cubic TiRu [Pm-3m], Ga diffusion by exchange with a vacancy, occupying the Ti lattice site, associated with a missing Ti atom by DFT-r2SCAN (remark: not checked against measurements) => solute-vacancy binding energy (positive if they attract) -0.14 eV
Ru2Al3 [I4/mmm], Pd migration by the vacancy mechanism, starting from Pd on Al's site and a vacancy of Al, whose lowest pair has Pd moved to Ru's site by optB86b-vdW on r²SCAN geometries (remark: not checked against measurements; the host rearranges differently round the pair and the lone vacancy) => solute-vacancy binding energy (positive if they attract) 0.47 eV